Simulation summary

DFT-r2SCAN predicts that IrAsTe in P213 has a mean atomic volume of 19.9 Å³ per atom. DFT-PBEsol gives Cl6 Po1 Rb2 in Fm$\bar{3}$m (remark: without LO-TO splitting) a highest phonon wavenumber at q = 0 (without LO–TO splitting) of 290 1/cm.